DFT results

| crystal | symmetry | system | method | remark | result | measured |
|---|---|---|---|---|---|---|
| Mn$_{3}$STe$_{2}$ | No. 44 | - | PBEsol+DMFT | not the ground state | largest lasting magnetic moment of any d shell in the paramagnetic regime 4.816 μ_B; maximum short-time (τ = 0) d-shell moment 4.835 μ_B | - |
| SbNO$_{2}$Cl$_{6}$ | No. 65 | - | r²SCAN | doubtful | harmonic average of the effective mass of holes over crystal directions 1.679 m0 | - |
| CsK2InBr4 | I4/mmm | at 1 GPa | GGA-PBEsol | - | harmonic average of the effective mass of holes over crystal directions 0.387 m0 | - |
| BaCaAg$_{2}$As$_{2}$ | No. 164 | +0.75% strain applied along the [11$\bar{2}$0] axis | GGA-PBEsol | - | volume per atom 24.1 Å^3/atom | - |
| Sc4Pd4SnPb | P4/m | - | SOGGA11 | - | density of states within about 0.4 eV of the Fermi energy 0.514 states/eV per atom | - |
| ZrTi$_{3}$Si$_{3}$Ge | No. 6 | - | r²SCAN | - | formation energy -0.78 eV atom⁻¹ | - |
| Lu6Se5 | C2/m | +0.8% biaxial strain in the (001) plane | r²SCAN+D3(BJ)-ATM | - | theoretical energy band gap 0.00 eV | - |
| chalcopyrite CuInS2 | I-42d | +2% uniaxial strain along [100] | HSE | - | theoretical minimum direct energy gap 1.178 eV | unstrained CuInS2 (I-42d): band gap 1.53 eV (bulk) |